First-principles data

When the aqueous conversion of [Hf(OH)(H2O)7]³⁺ (dodecahedral, singlet) to [Hf(OH)(H2O)6]³⁺ (pentagonal bipyramidal, singlet) (balanced by liquid water) is calculated with ωB97M-V/SMD//B3LYP-D4 with no outer waters (remark: not checked against measurements), the standard Gibbs energy change at 25 °C is 5.6 kJ/mol.
When a 6-layer stack of InSe in AbbA BccB AbbA BccB AbbA BccB stacking (sites lettered from the bottom, anions in capitals) is calculated with r2SCAN+rVV10, the lattice constant (fixed at the lone layer's) is 4.005 Å.